DFT results

| crystal | space group | case | method | remark | result |
|---|---|---|---|---|---|
| SiC (carborundum) | P6₃mc | B substituting for C at the Si-core basal-plane 90° Shockley partial, 4H polytype, Burgers vector 1/3⟨1-100⟩, line along ⟨11-20⟩, glide plane (0001), core structure: glide set, with the single-period reconstruction, one defect per 12.3 Å of line | r²SCAN | - | shortest interatomic distance from B in the bulk crystal (charge state -1) 1.91 Å; net charge on the boron atom from Löwdin population analysis, for the bulk defect with total charge -1 -1.15 e |
| Ta(NtBu)(NEt2)3 adsorbed on bare Ru(0001) | - | coverage 0.63 per nm², intact | r²SCAN+rVV10 | this method missed its lab check | ΔE_ads (negative means binding) -3.57 eV |